Simulation summary

Q: What does r2SCAN give for Zr6Ti4MgAg [I4/mmm]?
A: The lowest Γ-point phonon frequency excluding acoustic modes (imaginary reported as negative) is 68.29 cm-1.

Task: estimate the optB88-vdW result for β-GaS [#194] (+3% uniaxial strain along [11-20], other dimensions held).
Answer: lowest Γ-point phonon frequency excluding acoustic modes (imaginary reported as negative) 22.03 cm-1

Q: What does PET-OMat-S (machine-learned potential) give for W2Pt3 [I4/mmm] (on the lattice of Cr2Pt3)?
A: The lowest Γ-point phonon frequency excluding acoustic modes (imaginary reported as negative) is 89.24 cm-1.

Q: What does r2SCAN+D3(BJ) give for orthorhombic copper selenide (CuSe) [#59]?
A: The lowest Γ-point phonon frequency excluding acoustic modes (imaginary reported as negative) is 62.53 cm-1.

Task: estimate the PBEsol result for Pb7S5Se2 [R3m].
Answer: lowest Γ-point phonon frequency excluding acoustic modes (imaginary reported as negative) 22.85 cm-1, mean clamped-ion dielectric constant 10.78 and mean long-wavelength refractive index 3.283

Task: estimate the r2SCAN result for tetragonal La-Ti-Rh-Zn compound LaTiRh$_2$Zn [#119] (on the lattice of LaTiPt2Zn).
Answer: lowest Γ-point phonon frequency excluding acoustic modes (imaginary reported as negative) 75.64 cm-1

Task: estimate the PET-OMAD-S (machine-learned potential) result for SnSi5 [I-4m2].
Answer: lowest Γ-point phonon frequency excluding acoustic modes (imaginary reported as negative) 75.59 cm-1, average lattice thermal conductivity at room temperature 29.26 W/m-K, lattice thermal conductivity perpendicular to the c axis at room temperature 34.55 W/m-K, c-axis component of the lattice thermal conductivity tensor at room temperature 18.69 W/m-K and average lattice thermal conductivity of the isotopically pure crystal at room temperature 31.24 W/m-K

Task: estimate the PBEsol result for tetragonal magnesium aluminum selenide (MgAl$_2$Se$_4$) [#82].
Answer: lowest Γ-point phonon frequency excluding acoustic modes (imaginary reported as negative) 78.81 cm-1, mean clamped-ion dielectric constant 5.703, average lattice thermal conductivity at room temperature 5.928 W/m-K, lattice thermal conductivity perpendicular to the c axis at room temperature 5.328 W/m-K, c-axis component of the lattice thermal conductivity tensor at room temperature 7.126 W/m-K and average lattice thermal conductivity of the isotopically pure crystal at room temperature 6.106 W/m-K

Q: What does PBEsol give for monoclinic ordered Si$_{0.5}$Ge$_{0.375}$Sn$_{0.125}$ [#8] (-2% biaxial strain in the (001) plane)?
A: The lowest Γ-point phonon frequency excluding acoustic modes (imaginary reported as negative) is -28.17 cm-1.

Q: What does CHGNet 0.3.0+D3(BJ) (machine-learned potential) give for monoclinic Rb-K-Zn-Sn compound RbKZnSn [#11] (+1.2% biaxial strain in the (001) plane) (remark: doubtful: it relaxed to a cell whose proportions differ from the given one's by over 8%)?
A: The lowest Γ-point phonon frequency excluding acoustic modes (imaginary reported as negative) is -66.41 cm-1.

Q: What does PET-OMat-S (machine-learned potential) give for rhombohedral AcCsSeTe [#160]?
A: The lowest Γ-point phonon frequency excluding acoustic modes (imaginary reported as negative) is 43.94 cm-1.

Q: What does r2SCAN give for orthorhombic ordered Mg$_{0.75}$Zn$_{0.25}$Se [#38] (+2% biaxial strain in the (010) plane, other dimensions held)?
A: The lowest Γ-point phonon frequency excluding acoustic modes (imaginary reported as negative) is 33.28 cm-1, the mean clamped-ion dielectric constant is 4.514 and the mean long-wavelength refractive index is 2.125.

Task: estimate the HSE06 result for tetragonal Cu$_2$LiSbS$_4$ [#121].
Answer: lowest Γ-point phonon frequency excluding acoustic modes (imaginary reported as negative) 77.23 cm-1

Task: estimate the r2SCAN+D3(BJ) result for triclinic mercury thallium fluoride (HgTlF$_6$) [#2].
Answer: lowest Γ-point phonon frequency excluding acoustic modes (imaginary reported as negative) 66.05 cm-1

Q: What does PBEsol give for cubic CaSiO3 perovskite [Pm-3m] (+4.5% biaxial strain in the (110) plane)?
A: The lowest Γ-point phonon frequency excluding acoustic modes (imaginary reported as negative) is 122.1 cm-1, the mean clamped-ion dielectric constant is 3.933 and the mean long-wavelength refractive index is 1.983.
When unstrained CaSiO3 (phase not stated) is measured, the refractive index is 1.62.

Q: What does PBEsol give for orthorhombic Y-Ni-Al compound Y$_2$Ni$_2$Al [#71] (on the lattice of Er2Ni2Al)?
A: The lowest Γ-point phonon frequency excluding acoustic modes (imaginary reported as negative) is 131.5 cm-1.